formula & symmetry & case & functional & remark & result \\
\hline
dimerized Ge(100)-(2×1) surface with one Cl per dimer atom, after 12.5 O/nm² are adsorbed & - & removal of one surface atom as GeCl(g), surface unit cell of 1.28 nm² & RPBE//r²SCAN+rVV10 & not checked against measurements; a rebuilt layer, which a real surface needn't reach; an upper bound & minimum removal energy over the sites sampled, any ligands coming from the surface 2.79 eV \\
Al2SbAs & P-4m2 & interstitial Ta atom (Ta_i), chemically ordered alloy & DD-RSH-CAM & a lower state may be missing; spin-orbit coupling matters here, and is left out; less sure for a partly filled d or f shell; this method missed its lab check & (2+/+) level relative to the valence band maximum 0.79 eV; (2+/+) level's depth below the conduction band minimum 0.64 eV; (+/0) level relative to the valence band maximum 1.19 eV; (+/0) level's depth below the conduction band minimum 0.23 eV \\
gaseous FCN & - & name: cyanogen fluoride & binary-encounter-Bethe (BEB) theory on G0W0 levels//ωB97X-D3(BJ) & not checked against measurements & electron-impact total ionization cross section (TICS) at 15 eV 0.152 Å²; electron-impact total ionization cross section (TICS) at 20 eV 0.825 Å²; electron-impact total ionization cross section (TICS) at 30 eV 2.11 Å²; electron-impact total ionization cross section (TICS) at 50 eV 3.51 Å²; electron-impact total ionization cross section (TICS) at 70 eV 4.03 Å²; electron-impact total ionization cross section (TICS) at 100 eV 4.20 Å² \\
α-cristobalite SiO2(101) with 4.9 single silanols per nm² & - & reaction Ta-O-H* + TiCl4 → Ta-O-TiCl3* + HCl (next cycle's ligand exchange; following O-H* + TaCl5 → O-TaCl4* + HCl and then O-TaCl4* + H2O → O-TaCl3(OH)* + HCl and then O-TaCl3(OH)* + H2O → O-TaCl2(OH)2* + HCl and then O-TaCl2(OH)2* + H2O → O-TaCl(OH)3* + HCl and then O-TaCl(OH)3* + H2O → O-Ta(OH)4* + HCl; the grafted Ta is bonded to one O and one OH of the surface), 1.63 nm² cell & HSE06-D3(BJ)//r²SCAN+rVV10 & - & lowest unoccupied eigenvalue of the final-state slab (E_vac = 0, any gas-phase product removed) -3.66 eV \\
Pd atom dissolved interstitially in amorphous Ir45Ta55 & - & relaxed from the largest voids, site-averaged & RPBE on r²SCAN geometries & the same calculation in r2SCAN missed its lab check; a learned potential made the glass; single hops understate the barrier to diffusion & Em of the easiest single hop 1.44 eV \\
hydroxylated monoclinic HfO2 (001) facet with 7.6 μ-OH groups per nm² & - & Br atom (bonded to Hf of the surface; accepting 3 H bonds from O) of reacted HBr (split into Br (on Hf) and H (on O)), 0.95 nm⁻² coverage & PBEsol ΔSCF on r²SCAN+rVV10 geometries & its lab check passed, but had no case like this; other products may be lower & Br 3d5/2 BE (vs. E_vac of the adsorbate-free surface, one-point calibration to experiment) 73.57 eV \\
pristine amorphous InGaZnO4 surface & - & one impact of a neutral 25 eV Ar atom, perpendicular impact on a slab at 0 K, lateral offsets of 0.86 Å from O lying 2.0 Å below the uppermost host atom and 1.02 Å from Zn lying 2.0 Å below it, depth negative above that atom & r²SCAN molecular dynamics & one trajectory, not a mean; a learned potential made the glass & kinetic energy of the substrate at t = 70.7 fs 11.40 eV; kinetic energy of the substrate at t = 88.7 fs 11.22 eV; kinetic energy of the substrate at t = 106.7 fs 9.31 eV; kinetic energy of the substrate at t = 124.7 fs 8.56 eV; kinetic energy of the substrate at t = 142.5 fs 9.06 eV; kinetic energy of the substrate at t = 184.5 fs 7.64 eV \\
TiN(111) with a full layer of O on the sites of the next N layer and H on one O in three & - & band of the O-H stretch of hydrogen-bonded OH bonded to three Ti (the higher in wavenumber of 2 such; one mode per cell) at the reacting site after the step O-H* + MoO2Cl2 → O-MoO2Cl* + HCl, 0.9 nm² supercell & PBEsol & an idealized termination; the product may have lower forms & ⟨d⟩ of the stretching bonds 0.996 Å \\